DFT results

r2SCAN+U predicts that monoclinic calcium thorium vanadium oxide (CaThV2O8) [C2/c] has a r2SCAN+U BTE 4ph share of heat-carrying phonon scattering at T = 300 K of 7.3 %. r2SCAN+rVV10 gives the (121) face of monoclinic TiAlNd2O5N [P21/m] (remark: perhaps lowered by a distortion) a surface formation energy of 1.65 J/m².